First-principles data

| compound | system | method | remark | length of the longest Mo-O bond within the adsorbed species [Å] |
|---|---|---|---|---|
| MoO₂Cl₂ adsorbed on the silicon-terminated (112) face of tetragonal MoSi₂ already covered with 4.8 chlorine atoms per square nanometer | A = 1.24 nm² | rev-vdW-DF2 | the surface itself rearranges; the layer rearranges into a higher form than its reference, and a lower one may exist | 2.35 |
| adsorbed MoO₂I on Si-terminated Mo₅Si₃(110) | - | rev-vdW-DF2 | - | 2.10 |
| MoO₂(HCl)N* on the Mo/N-terminated β-Mo₂N(001) surface | - | rev-vdW-DF2 | some starts fell apart, so it may be short-lived | 1.87 |